DFT-r2SCAN gives the (11-20) surface of ZnInPS (space group R3m) (12.0 Å film) a VBM depth below vacuum of 5.71 eV.

DFT-PBEsol gives the (110) surface of Mg2NF (space group I41/amd) (8.9 Å film) a VBM depth below vacuum of 4.12 eV.

DFT-r2SCAN gives CsLiPbSe₂(010) (space group C2/m) (film thickness 9.0 Å) a VBM depth below vacuum of 3.72 eV.

DFT-r2SCAN gives Na₂CrO₄(100) (space group I4̄2m) (film thickness 5.5 Å) a VBM depth below vacuum of 6.64 eV.

DFT-PBEsol gives a neutral vanadium monovacancy (v_V) in a sheet of VPO₅ (28-atom host supercell) (remark: doubtful) a VBM depth below vacuum of 7.89 eV.

DFT-PBEsol gives MgHg₂Te₃(100) (space group Cmc2₁) (film thickness 13.7 Å) a VBM depth below vacuum of 5.32 eV.

DFT-PBEsol predicts that AgGaOS(001) (space group P2₁/c) (film thickness 8.7 Å) has a VBM depth below vacuum of 6.19 eV.

DFT-r2SCAN predicts that the (10-11) surface of PdTl2F6 (space group P-3m1) (10.4 Å film) has a VBM depth below vacuum of 7.82 eV.

DFT-PBEsol gives the (001) surface of LaFeF6 (space group Fm-3m) (8.5 Å film) a VBM depth below vacuum of 7.23 eV.

WC predicts that Ga₂PBi(110) (space group I4̄2d) (film thickness 10.4 Å) has a VBM depth below vacuum of 4.63 eV.

DFT-r2SCAN gives Cd₂Zn₃S₂Se₃(112̄0) (space group R3m) (film thickness 8.0 Å) a VBM depth below vacuum of 6.07 eV.

MS-PBEl gives Pb₅CdS₆(101̄0) (space group P3̄m1) (film thickness 10.7 Å) a VBM depth below vacuum of 4.83 eV.

DFT-HSE06 gives the (100) surface of NaAg2AsO4 (space group I-42m) (12.3 Å film) a VBM depth below vacuum of 6.71 eV.

DFT-HSE06 gives an atomically thin sheet of Cu₂SnBr₆ a VBM depth below vacuum of 6.75 eV.

optB88-vdW gives BaAgBiS₃(100) (space group P2₁/m) (film thickness 8.2 Å) a VBM depth below vacuum of 5.04 eV.

WC predicts that the (11-20) surface of BaSrSeTe (space group R3m) (11.6 Å film) has a VBM depth below vacuum of 3.94 eV.

TASK predicts that ordered Ge₀.₂₅Si₀.₇₅(110) (space group I4̄2d) (15.5 Å film with H-terminated surfaces) has a VBM depth below vacuum of 4.61 eV.

vdW-DF-cx gives BaAg₂SiSe₂Te₂(100) (space group C2) (film thickness 3.7 Å) a VBM depth below vacuum of 5.16 eV.

DFT-HSE06 predicts that the (110) surface of NbCoGe (space group F-43m) (14.0 Å film) has a VBM depth below vacuum of 4.38 eV.

HLE16 gives a neutral S vacancy (site 2 of 4) in a sheet of Hf3PtS8 (36-atom cell) a VBM depth below vacuum of 7.44 eV.

BEEF-vdW predicts that the (110) surface of Al2PSb (space group I-42d) (4.1 Å film) has a VBM depth below vacuum of 5.77 eV.

DFT-r2SCAN predicts that the (110) surface of CaCuAs (space group I41md) (4.3 Å film) has a VBM depth below vacuum of 3.94 eV.

DFT-HSE06 gives PbTe(112̄0) (space group P6₃/mmc) (film thickness 9.0 Å) a VBM depth below vacuum of 4.80 eV. Experimentally, PbTe (Fm-3m) has an ionisation energy of 5 eV (photoemission threshold).

DFT-PBEsol gives LiTl₂GaF₆(112̄0) (space group P3̄m1) (film thickness 11.7 Å) a VBM depth below vacuum of 7.25 eV.

DFT-HSE06 predicts that the (11-20) surface of RbAmO2F2 (space group R-3m) (8.5 Å film) has a VBM depth below vacuum of 5.57 eV.

DFT-r2SCAN predicts that the (110) surface of Rb2CdZn2O4 (space group C2/m) (6.5 Å film) has a VBM depth below vacuum of 4.14 eV.

DFT-r2SCAN gives an atomically thin sheet of RhAlCl₆ a VBM depth below vacuum of 7.27 eV.

r²SCAN+D3(BJ) gives an atomically thin sheet of ordered W₀.₇₅Mo₀.₂₅S₂ (space group Pm) (N = 2 layers) (remark: doubtful) a VBM depth below vacuum of 5.53 eV.

DFT-HSE06 predicts that the (100) surface of Cs2ZnSnTe4 (space group I-42m) (4.5 Å film) has a VBM depth below vacuum of 5.56 eV.

DFT-HSE06 gives CaScAuTe₃(001) (space group P2₁/m) (film thickness 9.6 Å) a VBM depth below vacuum of 5.06 eV.

r²SCAN+D3(BJ) gives Ag₂SnS₂Se(100) (space group Cmc2₁) (film thickness 6.1 Å) a VBM depth below vacuum of 5.94 eV.

r²SCAN+D3(BJ) predicts that an atomically thin sheet of Hf₃S₄Se₂ (space group P31m) (N = 3 layers) (remark: doubtful) has a VBM depth below vacuum of 6.27 eV.